α-quartz SiO2(0001) with 9.7 geminal silanols per nm², then modified (added HF: 0.7 per nm²), recoil ejection of SiF(OH) from the surface, kick along the outward normal to the group SiF(OH) as a whole, which has 2 Si-O bonds to the surface and whose Si lies 3.17 Å below the highest atom, 1.44 nm² cell at 0 K | r2SCAN molecular dynamics (remark: not checked against measurements) | estimated asymptotic outward kinetic energy of SiFO(OH) for an initial recoil energy of 19.86 eV 1.74 eV